First-principles data

[RPBE//rev-vdW-DF2] CH3O on TiN(100) with mixed N/Ti termination, in-plane cell area 1.07 nm² (remark: not checked against measurements; the surface itself rearranges; a forced packing, past saturation): mean formation energy per adsorbate (12.1 per nm², against CH4(g), H2O(g) and H2(g)) = 1.77 eV
[LAK on r²SCAN geometries] amorphous In-Ga-Zn-O (In:Ga:Zn = 2:1:1), O atom (bonded to 1 In, 1 Ga and 1 Zn; 3.12 Å from the defect) at an O vacancy holding one H (charge +1; as H on metal; the missing O was bonded to 2 In and 2 Zn; nearest metals Zn at 1.8 Å, Zn at 2.0 Å, In at 2.3 Å, In at 2.6 Å and Ga at 3.4 Å) (remark: such values missed their lab check; a learned potential made the glass): quadrupole coupling C_Q of ¹⁷O = 3.30 MHz
[DFT-HSE06] oxygen vacancy (V_O) close to the interface between amorphous HfO2 and amorphous InGaZnO4, 0.0 Å into the amorphous HfO2 from interface 1, at a site bonded to 2 Hf + 1 In + 1 Zn, Fermi level at the VBM of amorphous InGaZnO4, against O2 molecules (remark: one site in one model; includes a wider rearrangement of the stack; not checked against measurements): formation energy (charge 0) = 3.25 eV
[RPBE on rescaled r²SCAN geometries] cubic ruthenium monosilicide (RuSi) [Pm-3m], freestanding [110]-oriented nanowire, 0.48 nm in diameter,, periodic Ru3Si3 cell of 6 atoms, current parallel to the wire, at 300 K (remark: not checked against measurements; gapped, so only thermal carriers conduct and the value is very unsure): ballistic conductance = 0.315 G₀, ballistic conductance per cross-sectional area = 0.132 ×10¹⁵ S/m², ratio to the bulk's ballistic conductance per area = 0.300, ratio to the bulk's conductivity (at the same constant relaxation time) = 0.0559
[B2GP-PLYP-D3(BJ)//ωB97X-D3(BJ)] gas-phase dissociative electron attachment e⁻ + Ta(NtBu)(NH2) → Ta(NH2)⁻ + NtBu (remark: not checked against measurements; spin-contaminated): thermochemical threshold energy at 0 K = 6.03 eV
[PW6B95-D3(BJ)//ωB97X-D3(BJ)] gas-phase reaction H2O + Si(OCH3)(OSiH3)3 → CH3OH + Si(OH)(OSiH3)3, second reactant: a molecular model of a methoxy group; surface modeled: silica (remark: not checked against measurements): reaction enthalpy at 298 K = 4.7 kJ/mol
[DFT-HSE06] rhombohedral yttrium oxide fluoride [R-3m], F-site C (remark: an unsure finite-size correction; the host's gap may be too narrow): transition level above valence band (+5/+3) = 2.65 eV, transition level below conduction band (+5/+3) = 3.97 eV
[DD-PBE0 on HSE06 geometries] α-quartz silicon(IV) oxide [P3_221], Fe interstitial defect, charge +2, spin 2, about C1 symmetry, nucleus: Si with 4 O at 1.60 to 1.68 Å, 3.6 Å from the atom with the most spin (remark: the isotropic part lacks core polarization): isotropic ²⁹Si hyperfine coupling a = -0.99 MHz, axial ²⁹Si hyperfine coupling b (A∥ = a + 2b) = -0.36 MHz
[ωB97M-V with measured sublimation enthalpies and rev-vdW-DF2's formation energy of the solid] reaction 2 RuCl4(g) + 7/3 Si3H8(g) → Ru2Si3(s) + 4 SiCl2(g) + 28/3 H2(g) (remark: this method missed its lab check): reaction enthalpy at 298 K = -10.79 eV
[RPBE] Mn substituting for Ti at the (011) twin boundary in C54 TiSi2, 0.88 solute atoms per nm², with a the shortest axis and c the longest (remark: not checked against measurements; the solute's site lies off the boundary plane): segregation energy from the same sort of site in bulk TiSi2 (negative if bound) (most stable site) = 0.00 eV
[PBEsol (partly with r²SCAN force constants) + T-matrix] MgO [Fm-3m], As on O's site, charge -1 (remark: not checked against measurements; the defect's scattering is probably a little low; a weak resonance can come from the cell's size): resonant phonon-scattering frequency = 4.5 THz
[DFT-PBEsol] In,Ta-codoped polar orthorhombic ZrO2 (Pca2₁) with 6.25% In and 6.25% Ta on the cation sites, unstressed, one Zr28In2Ta2O64 SQS, uniform polarization inversion, polar → tetragonal → reversed polar (remark: not checked against measurements): switching barrier = 41.7 meV per formula unit, energy of the reversed state relative to the start, with the dopants left in place = -1.3 meV per formula unit, spontaneous polarization (half the charge switched along c) = 54.0 μC/cm²